First-principles data

freestanding (0001)-oriented film of wurtzite AlN (P63mc, 7 cation layers thick), 2×2 cell, 3 pairs of OH⁻ (+ face) and H⁺ (− face), 1 Al → Ga per 33 Å² cell, dopants mid-film in the middle layers; r2SCAN+rVV10 (remark: not checked against measurements); solution energy (taking up wurtzite GaN and giving off wurtzite AlN) 0.026 eV per Ga
free-standing (-111) slab of monoclinic (P21/c) Hf0.5Zr0.5O2 with 6 cation layers, alternate Hf and Zr planes, no passivation, 2 Ga for Hf and 1 V_O per 44 Å² of cell area, dopants in the innermost layers; r2SCAN on r2SCAN+rVV10 geometries (remark: not checked against measurements); E_sol per Ga (β-Ga2O3 → monoclinic HfO2) 1.265 eV per Ga; absolute change on doping in the vacuum-level difference between the two faces 0.13 eV